Calculations on Sb$_2$Te$_2$S (R-3m) with DFT-HSE06 yield a calculated least direct gap of 0.45 eV. Calculations on Ti$_3$Cu$_3$Sb$_4$ (R3m) with r²SCAN+rVV10 yield a density of 6.98 g/cm³, an energy above competing phases of 78 meV/atom, a cohesive energy of 4.12 eV/atom and a states at Fermi level of 0.27 per eV per atom.